DFT results

With DFT-HSE06, we obtain for the (1 1 0) TiTaNbRu3 surface (P4mm) (thickness t = 4.3 Å) a near-Fermi-level density of states (DOS, window half-width ≈ 0.2 eV) of 0.599 states/eV per atom.
With r2SCAN+SOC, we obtain for the (110) surface of Pt8Sb (I4/mmm) (11.9 Å film) a near-Fermi-level density of states (DOS, window half-width ≈ 0.2 eV) of 1.058 states/eV per atom.
With MS0, we obtain for the (0 0 1) Ti4O5 surface (I4/m) (thickness t = 8.3 Å) a near-Fermi-level density of states (DOS, window half-width ≈ 0.2 eV) of 0.347 states/eV per atom.
With DFT-r2SCAN, we obtain for Nb6MoCr (I4/mmm) a near-Fermi-level density of states (DOS, window half-width ≈ 0.2 eV) of 1.097 states/eV per atom, a G_H of 34.04 GPa, an E_VRH of 96.42 GPa, an elastic stiffness coefficient c11 of 238.6 GPa, an elastic stiffness coefficient c12 of 206.1 GPa and an elastic stiffness coefficient c13 of 138.6 GPa.
Calculations on the (1 1 0) Ti3FeN surface (Cmcm) (thickness t = 11.4 Å) with DFT-PBEsol yield a near-Fermi-level density of states (DOS, window half-width ≈ 0.2 eV) of 0.806 states/eV per atom.
Calculations on the (11-20) surface of Y2C electride (R-3m) (10.7 Å film) with DFT-PBEsol yield a near-Fermi-level density of states (DOS, window half-width ≈ 0.2 eV) of 0.826 states/eV per atom.
With DFT-HSE06, we obtain for the (11-20) MgTi2C surface (R-3m) (thickness t = 9.2 Å) a near-Fermi-level density of states (DOS, window half-width ≈ 0.2 eV) of 0.602 states/eV per atom.
With DFT-r2SCAN, we obtain for YRh2Ga2 (P4/nmm) a near-Fermi-level density of states (DOS, window half-width ≈ 0.2 eV) of 0.482 states/eV per atom.